DFT results

Formula	Symmetry	System	Functional	Result
Au2GaY3	P4/mmm	-	DFT (LDA)	density of states within about 0.2 eV of the Fermi level 0.604 states/eV per atom
GeSi5C5Sn	P3m1	at 5 GPa	GFN1-xTB (tight binding)	lowest optical phonon at the zone centre (negative if imaginary) 66.26 cm⁻¹
Cr3Si-type PtTi3	-	+1% biaxial strain in the (111) plane	MEAM (force field)	energy relative to the unstrained cell 1.587 meV/atom; mean in-plane stress, positive in tension 1.529 GPa
Ag5Au	P-62m	-	DFT-r2SCAN	resistivity at 300 K 3 μΩ cm